Within EAM (force field), Ti4MoCo3 (space group #123) (remark: without LO-TO splitting) is found to have an ω_max(Γ) of 268 cm⁻¹.
α-Co (space group #194) (+2% axial strain in the [1-100] direction) was studied in HSEsol (remark: doubtful: the result may have an error that comes from the set-up or the analysis; without LO-TO splitting), where its ω_max(Γ) equals 186 cm⁻¹.
Mg2CdZnS4 (space group #121) was studied in PBEsol (remark: without LO-TO splitting), where its ω_max(Γ) equals 347 cm⁻¹.
HfTi2WN4 (space group Pmm2) was studied in PBEsol (remark: without LO-TO splitting), where its ω_max(Γ) equals 716 cm⁻¹.
Li4Br2IClF4 (space group #38) was studied in PBEsol (remark: without LO-TO splitting), where its ω_max(Γ) equals 455 cm⁻¹.
ZrPd3Au2 (space group #65) (biaxially strained by -2% in the (001) plane) was studied in MACE-MPA-0 (machine-learned potential) (remark: without LO-TO splitting), where its ω_max(Γ) equals 190 cm⁻¹.
Within HSE06, CaMg2Ag3 (space group P4/mmm) (remark: without LO-TO splitting) is found to have an ω_max(Γ) of 207 cm⁻¹.
MgZnSi (space group F-43m) was studied in HSE06 (remark: without LO-TO splitting), where its ω_max(Γ) equals 252 cm⁻¹.
In3Al2P3As2 (space group #44) (biaxially strained by +1% in the (001) plane) was studied in GFN1-xTB (tight binding) (remark: without LO-TO splitting), where its ω_max(Γ) equals 388 cm⁻¹.
V3RuN (space group #221) was studied in PBEsol (remark: without LO-TO splitting), where its ω_max(Γ) equals 747 cm⁻¹.
Within PBEsol, YCo2P2 (space group #139) (biaxially strained by -1.6% in the (100) plane) (remark: without LO-TO splitting) is found to have an ω_max(Γ) of 428 cm⁻¹.
InGaAl3As5 (space group #44) was studied in PBEsol (remark: without LO-TO splitting), where its ω_max(Γ) equals 375 cm⁻¹.
In3Sb2 (space group P-3m1) was studied in LDA (remark: without LO-TO splitting), where its ω_max(Γ) equals 133 cm⁻¹.
Within r²SCAN, ScInAl2N4 (space group #12) (at 2 GPa) (remark: without LO-TO splitting) is found to have an ω_max(Γ) of 683 cm⁻¹.
Within PBEsol, Mg3ZnO4 (space group #187) (+3% axial strain in the [11-20] direction) (remark: without LO-TO splitting) is found to have an ω_max(Γ) of 578 cm⁻¹.
CuScAl4O8 (space group #160) was studied in PBEsol (remark: without LO-TO splitting), where its ω_max(Γ) equals 738 cm⁻¹.